Relaxed structures from a DFT study of the reaction Mo((CH3)3CN)2(N(CH3)2)2* → Mo((CH3)3CN)2(CH3NCH2)(N(CH3)2)* + H* on Si-terminated tetragonal MoSi2(112) precovered with 4.8 H per nm²

They can include metastable forms and reference structures, such as a clean host or a free molecule. Learned potentials proposed many of the starting structures, and made any amorphous part.

A slab (H8Mo32Si80), relaxed in rev-vdW-DF2 with the first 64 atoms held:
120
Lattice="12.8556 0 0 -0.0108 12.8556 0 0 0 27.5" pbc="T T F"
Si 0.033 0.033 6
Si 6.461 0.033 6
Si 3.244 3.247 6
Si 9.672 3.247 6
Si 0.028 6.461 6
Si 6.456 6.461 6
Si 3.239 9.675 6
Si 9.667 9.675 6
Si 4.03 0.817 6.673
Si 10.458 0.817 6.673
Si 0.814 4.031 6.673
Si 7.242 4.031 6.673
Si 4.025 7.245 6.673
Si 10.453 7.245 6.673
Si 0.808 10.459 6.673
Si 7.236 10.459 6.673
Mo 1.63 1.631 7.321
Mo 8.058 1.631 7.321
Mo 4.841 4.845 7.321
Mo 11.269 4.845 7.321
Mo 1.624 8.059 7.321
Mo 8.052 8.059 7.321
Mo 4.836 11.273 7.321
Mo 11.263 11.273 7.321
Si 5.657 2.445 7.968
Si 12.085 2.445 7.968
Si 2.44 5.659 7.968
Si 8.868 5.659 7.968
Si 5.652 8.873 7.968
Si 12.079 8.873 7.968
Si 2.435 12.087 7.968
Si 8.863 12.087 7.968
Si 0.015 0.015 8.641
Si 6.443 0.015 8.641
Si 3.226 3.229 8.641
Si 9.654 3.229 8.641
Si 0.01 6.443 8.641
Si 6.438 6.443 8.641
Si 3.221 9.657 8.641
Si 9.649 9.657 8.641
Mo 4.042 0.829 9.289
Mo 10.47 0.829 9.289
Mo 0.826 4.043 9.289
Mo 7.253 4.043 9.289
Mo 4.037 7.257 9.289
Mo 10.465 7.257 9.289
Mo 0.82 10.471 9.289
Mo 7.248 10.471 9.289
Si 1.642 1.643 9.937
Si 8.069 1.643 9.937
Si 4.853 4.857 9.937
Si 11.281 4.857 9.937
Si 1.636 8.071 9.937
Si 8.064 8.071 9.937
Si 4.847 11.285 9.937
Si 11.275 11.285 9.937
Si 5.639 2.427 10.609
Si 12.066 2.427 10.609
Si 2.422 5.641 10.609
Si 8.85 5.641 10.609
Si 5.633 8.855 10.609
Si 12.061 8.855 10.609
Si 2.417 12.069 10.609
Si 8.845 12.069 10.609
Mo 0.009 0.019 11.27
Mo 6.456 0.03 11.267
Mo 3.249 3.23 11.26
Mo 9.659 3.244 11.265
Mo 6.445 6.435 11.264
Mo 0.01 6.458 11.268
Mo 3.213 9.65 11.261
Mo 9.662 9.656 11.259
Si 10.434 7.258 11.84
Si 4.037 0.814 11.876
Si 10.486 0.783 11.871
Si 0.802 4.035 11.852
Si 7.241 4.027 11.866
Si 4.024 7.24 11.858
Si 0.784 10.473 11.899
Si 7.229 10.455 11.868
Si 1.685 1.639 12.667
Si 8.05 1.644 12.699
Si 4.835 4.848 12.747
Si 11.29 4.824 12.709
Si 1.648 8.054 12.732
Si 4.837 11.267 12.719
Si 11.245 11.255 12.676
Si 8.055 8.072 12.752
Mo 5.627 8.839 13.123
Mo 2.405 12.049 13.116
Mo 5.641 2.409 13.221
Mo 12.04 2.394 13.187
Mo 2.418 5.623 13.154
Mo 8.817 5.637 13.165
Mo 12.043 8.833 13.214
Mo 8.817 12.054 13.161
Si 6.435 6.484 13.846
Si 3.328 9.656 13.848
Si 9.675 9.675 13.84
Si 0.166 0.108 13.88
Si 3.297 3.187 13.873
Si 9.611 3.322 13.859
Si 0.101 6.406 13.876
Si 6.464 12.833 13.852
Si 10.106 1.004 14.313
Si 0.95 3.788 14.308
Si 10.593 6.934 14.273
H 11.883 11.915 14.306
Si 4.134 0.516 14.496
Si 7.063 4.12 14.5
Si 4.033 7.151 14.474
Si 1.056 10.177 14.495
Si 7.334 10.215 14.496
H 6.114 2.52 14.909
H 12.315 9.326 14.89
H 4.185 0.636 16
H 7.158 4.194 15.997
H 4.044 7.183 15.983
H 1.071 10.286 15.996
H 7.372 10.311 16.001
